{"formula": "Cd2ZnSe3", "sg": "Imm2, #44", "xc": "r²SCAN", "highest principal lattice thermal conductivity (LTC) at 300 K from an r2SCAN phonon BTE calculation [W m⁻¹ K⁻¹]": 5.99}
{"formula": "orthorhombic Sr2Si", "xc": "r²SCAN", "highest principal lattice thermal conductivity (LTC) at 300 K from an r2SCAN phonon BTE calculation [W m⁻¹ K⁻¹]": 1.66}
{"formula": "Sr2PdO3", "sg": "C2/c, #15", "case": "temperature: 300, grain: 20", "xc": "r²SCAN", "highest principal lattice thermal conductivity (LTC) at 300 K from an r2SCAN phonon BTE calculation [W m⁻¹ K⁻¹]": 2.31, "average lattice thermal conductivity κ_L at 300 K without isotope scattering (Boltzmann transport equation, r2SCAN) [W m⁻¹ K⁻¹]": 2.10, "fractional four-phonon contribution to the inverse lifetime of heat-carrying phonons at 300 K from Boltzmann transport theory at the r2SCAN level [%]": 26.2, "thermal-conductivity-weighted median phonon mean free path at 300 K from r2SCAN BTE calculations [nm]": 3.9, "a-axis lattice thermal conductivity at 300 K (r2SCAN, phonon BTE) [W m⁻¹ K⁻¹]": 2.11, "phonon thermal conductivity along b at 300 K from r²SCAN Boltzmann transport calculations [W m⁻¹ K⁻¹]": 1.83}
{"formula": "La3AlO6", "sg": "Cmc2_1, #36", "xc": "r²SCAN", "highest principal lattice thermal conductivity (LTC) at 300 K from an r2SCAN phonon BTE calculation [W m⁻¹ K⁻¹]": 4.16}
{"formula": "ZnAs2", "sg": "P2_1/c, #14", "xc": "r²SCAN", "highest principal lattice thermal conductivity (LTC) at 300 K from an r2SCAN phonon BTE calculation [W m⁻¹ K⁻¹]": 12.30}
{"formula": "Bi2TeS2", "sg": "R-3m, #166", "case": "temperature: 300", "xc": "r2SCAN+rVV10", "highest principal lattice thermal conductivity (LTC) at 300 K from an r2SCAN phonon BTE calculation [W m⁻¹ K⁻¹]": 2.39, "average lattice thermal conductivity κ_L at 300 K without isotope scattering (Boltzmann transport equation, r2SCAN) [W m⁻¹ K⁻¹]": 1.85, "fractional four-phonon contribution to the inverse lifetime of heat-carrying phonons at 300 K from Boltzmann transport theory at the r2SCAN level [%]": 12.4, "thermal-conductivity-weighted median phonon mean free path at 300 K from r2SCAN BTE calculations [nm]": 13.7, "a-axis lattice thermal conductivity at 300 K (r2SCAN, phonon BTE) [W m⁻¹ K⁻¹]": 2.39, "phonon thermal conductivity along b at 300 K from r²SCAN Boltzmann transport calculations [W m⁻¹ K⁻¹]": 2.39}
{"formula": "chalcopyrite LiGaTe2", "xc": "r²SCAN", "highest principal lattice thermal conductivity (LTC) at 300 K from an r2SCAN phonon BTE calculation [W m⁻¹ K⁻¹]": 8.11}
{"formula": "Cu2CdSiTe2Se2", "sg": "Fmm2, #42", "xc": "r2SCAN+rVV10", "highest principal lattice thermal conductivity (LTC) at 300 K from an r2SCAN phonon BTE calculation [W m⁻¹ K⁻¹]": 3.44}